Simulation summary

Formula  Space group  Method  Result
Au4 Ga3 Mg1 Sr2  No. 115  r²SCAN  heat of formation -0.65 eV/atom
Bi1 Fe2 O6 Y1  No. 146  r2SCAN+U  bulk modulus B$_0$ 142 GPa
Cu1 Ga2 Ir2  No. 127  r²SCAN  free-carrier plasma frequency 4.34 eV; root mean square (RMS) electron velocity on the Fermi surface 6.00 ×10⁵ m/s; figure of merit ρ$_{0λ}$ 16.7 ×10⁻¹⁶ Ω m²; lowest plasma frequency ω$_p$ 4.21 eV; ω$_p$,max 4.40 eV; ρ$_{0λ}$ along the best axis 16.5 ×10⁻¹⁶ Ω m²
Cs3 F9 Mn2 Sr1  No. 164  r2SCAN+U  heat of formation -3.25 eV/atom
Ir1 S4 Ta1  No. 31  r2SCAN+rVV10 shifted to the HSE06 gap  calculated excess of the optical onset over the energy gap 0.09 eV; photon energy hν at the 10 per micron onset of direct absorption 1.63 eV; direct optical absorption coefficient α at λ = 589 nm 8.1 per μm; ideal solar cell efficiency η (thickness L = 0.5 μm, direct absorption) 28.8 %
Ag5 Au5 Sn2  No. 12  r²SCAN  mean atomic volume 18.4 Å³ per atom
Co1 Gd1 In5  No. 123  r²SCAN  free-carrier plasma frequency 3.63 eV; root mean square (RMS) electron velocity on the Fermi surface 5.90 ×10⁵ m/s; figure of merit ρ$_{0λ}$ 23.5 ×10⁻¹⁶ Ω m²; lowest plasma frequency ω$_p$ 3.10 eV; ω$_p$,max 3.86 eV; ρ$_{0λ}$ along the best axis 21.3 ×10⁻¹⁶ Ω m²
Ca2 Cd1 P2  No. 36  r²SCAN  elastic shear modulus 34.1 GPa; E-modulus 84.3 GPa; lateral contraction ratio ν 0.24; calculated density 3.56 g/cm³; bulk modulus B 51.3 GPa; A$_U$ 0.46